Q: What does PBEsol give for the (010) surface of PdAuBi4 in P21/c (13.6 Å film)?
A: The electronic density of states near the Fermi level (within about 0.2 eV) is 0.458 states/eV per atom.

Q: What does HSE12 give for the (110) surface of Sr2AgZn in P4/mmm (5.4 Å film)?
A: The electronic density of states near the Fermi level (within about 0.2 eV) is 0.781 states/eV per atom.

Q: What does r2SCAN-L give for orthorhombic Mn4YSi2(100) surface in Cmmm, no. 65 (9.6 Å thin film)?
A: The electronic density of states near the Fermi level (within about 0.2 eV) is 0.920 states/eV per atom.

Q: What does HSE06 give for cubic AlZnCuPd(110) surface in F-43m, no. 216 (4.2 Å thin film) (remark: doubtful: the k-mesh, or the interpolation on it, may be too coarse)?
A: The electronic density of states near the Fermi level (within about 0.2 eV) is 0.435 states/eV per atom.

Q: What does PBEsol give for hexagonal Bi2ZnSr6 in P-62m, no. 189?
A: The electronic density of states near the Fermi level (within about 0.2 eV) is 0.650 states/eV per atom, the VRH shear modulus G is 15.47 GPa, the polycrystalline Young's modulus (Hill) is 38.60 GPa, the second-order elastic constant C11 is 45.08 GPa, the second-order elastic constant C12 is 16.98 GPa and the second-order elastic constant C13 is 17.16 GPa.

Q: What does LDA give for the (101) surface of W3MoCr2 in P4/mmm (11.6 Å film)?
A: The electronic density of states near the Fermi level (within about 0.2 eV) is 0.951 states/eV per atom.

Q: What does HSE06 give for hexagonal Sn2RuLa6(10-10) surface in P-62m, no. 189 (7.3 Å thin film)?
A: The electronic density of states near the Fermi level (within about 0.2 eV) is 0.912 states/eV per atom.

Task: estimate the r2SCAN result for monoclinic RhY2Si2 in C2/m, no. 12.
Answer: electronic density of states near the Fermi level (within about 0.2 eV) 0.599 states/eV per atom

Q: What does PBEsol give for rhombohedral Sn6CuCo in R-3, no. 148?
A: The electronic density of states near the Fermi level (within about 0.2 eV) is 0.567 states/eV per atom.

Task: estimate the r2SCAN result for trigonal Zr4CN3(10-10) surface in P-3m1, no. 164 (13.8 Å thin film).
Answer: electronic density of states near the Fermi level (within about 0.2 eV) 0.297 states/eV per atom

Q: What does HSE06 give for orthorhombic TcUC2(001) surface in Pnma, no. 62 (16.4 Å thin film)?
A: The electronic density of states near the Fermi level (within about 0.2 eV) is 0.635 states/eV per atom.

Q: What does r2SCAN+D3(BJ) give for a 2D slab of trigonal tin sesquiselenide in P-3m1, no. 164 (2 monolayers)?
A: The electronic density of states near the Fermi level (within about 0.2 eV) is 0.356 states/eV per atom.

Task: estimate the PBEsol result for the (0001) surface of Ba3Sr3Ca in P63/m (6.9 Å film).
Answer: electronic density of states near the Fermi level (within about 0.2 eV) 1.990 states/eV per atom

Q: What does PBEsol give for rhombohedral Ga2IrBa(11-20) surface in R-3m, no. 166 (4.3 Å thin film)?
A: The electronic density of states near the Fermi level (within about 0.2 eV) is 0.613 states/eV per atom.

Q: What does vdW-DF3-opt1 give for rhombohedral Pd3Pt2Y(0001) surface in R-3m, no. 166 (21.1 Å thin film)?
A: The electronic density of states near the Fermi level (within about 0.2 eV) is 0.825 states/eV per atom.

Q: What does HSE06 give for the (001) surface of Nb2RhAu2 in Immm (14.3 Å film)?
A: The electronic density of states near the Fermi level (within about 0.2 eV) is 0.659 states/eV per atom.